We ran LDA on the (001) surface plane of γ-LiFeO₂ (I4₁/amd, No. 141) (4.1 Å thick film) and found that its density of states N(E) averaged over approximately EF ± 0.2 eV is 0.416 states/eV per atom, its spin polarisation in the vicinity of the Fermi level is -31.65 % and its max. atomic spin moment ms is 3.398 Bohr magnetons. When the (110) surface plane of Ta₂WMo (P4/mmm, No. 123) (4.5 Å thick film) is calculated with r²SCAN, the density of states N(E) averaged over approximately EF ± 0.2 eV is 1.186 states/eV per atom. When the (001) surface plane of Ni₄Al (Imma, No. 74) (17.8 Å thick film) is calculated with r²SCAN, the density of states N(E) averaged over approximately EF ± 0.2 eV is 0.696 states/eV per atom, the spin polarisation in the vicinity of the Fermi level is -44.99 % and the max. atomic spin moment ms is 0.575 Bohr magnetons. We ran PBEsol on the (001) surface of ScCo4Sn2Ge4 (I-42m) (4.1 Å film) and found that its density of states N(E) averaged over approximately EF ± 0.2 eV is 0.709 states/eV per atom. We ran BEEF-vdW on a slab model of the (100) surface of HfMo₂Ga₂ (thickness: approx. 10 Å, indexing: ordered cell) and found that its density of states N(E) averaged over approximately EF ± 0.2 eV is 0.726 states/eV per atom. We ran PBEsol on the (101) surface plane of Pt₄AgCu₅ (P4/mmm, No. 123) (5.4 Å thick film) and found that its density of states N(E) averaged over approximately EF ± 0.2 eV is 0.882 states/eV per atom. We ran HSE06 on the (11-20) surface of CaYS2 (P63/mmc) (9.7 Å film) and found that its density of states N(E) averaged over approximately EF ± 0.2 eV is 0.521 states/eV per atom. We ran r²SCAN on a slab model of the (001) surface of PtPd₃Ag₂ (thickness: approx. 8 Å, indexing: ordered cell) and found that its density of states N(E) averaged over approximately EF ± 0.2 eV is 1.009 states/eV per atom.